DFT results

Compound  Symmetry  Method  Result
ZrGaCsBr6  P-31c  r2SCAN+rVV10  4p orbital population per Br atom (occupied states) 5.4; bromine 4p band centre (filled states only, valence band top at zero) -2.33 eV
K3NpO8  P2_1/c  DFT (r2SCAN)  3p orbital population per K atom (occupied states) 6.0; potassium 3p band centre (filled states only, valence band top at zero) -12.69 eV; 6d orbital population per Np atom (occupied states) 1.7; neptunium 6d band centre (filled states only, valence band top at zero) -4.06 eV; 5f orbital population per Np atom (occupied states) 3.7; neptunium 5f band centre (filled states only, valence band top at zero) -2.63 eV
AlTiPt2  C2/m  DFT (r2SCAN)  5d orbital population per Pt atom (occupied states) 9.0; EF-referenced center of mass of the occupied Pt 5d partial DOS -4.21 eV; 3d orbital population per Ti atom (occupied states) 2.8; EF-referenced center of mass of the occupied Ti 3d partial DOS -2.34 eV; 3p orbital population per Al atom (occupied states) 2.4; EF-referenced center of mass of the occupied Al 3p partial DOS -4.55 eV
C8H22N8NiO10  P-1  r2SCAN+rVV10  2p orbital population per N atom (occupied states) 4.0; nitrogen 2p band centre (filled states only, valence band top at zero) -5.67 eV; 1s orbital population per H atom (occupied states) 0.5; hydrogen 1s band centre (filled states only, valence band top at zero) -7.49 eV